Simulation summary

Al2O3, (100) film, about 12 Å thick, with In for the outermost Al by PBE -> electron affinity 3.49 eV
rock-salt LiCl, (1 1 0) surface, t_film = 7.2 Å by PBE+D3 -> electron affinity 1.72 eV
CsCl-type CsI, (1 1 0) surface, t_film = 9.6 Å by PBEsol -> electron affinity 1.55 eV; vs experimental value: CsI (Pm-3m): electron affinity = 0.1 eV
2H-AuAlO2, (10-10) surface, t_film = 10.2 Å by HSE06@PBE -> electron affinity 4.19 eV
PbSbAsO6 (space group P312), (11-20) surface, t_film = 10.4 Å by r²SCAN -> electron affinity 4.66 eV
monoclinic InGaO3, (0 0 1) surface, t_film = 11.8 Å by TPSS -> electron affinity 5.77 eV
SnPbSTe (space group R3m), (11-20) surface, 11.0 Å film by HSEsol -> electron affinity 3.98 eV
AlBN2 (space group Pmc2_1), (0 1 0) surface, t_film = 10.0 Å by HSE06 -> electron affinity 2.86 eV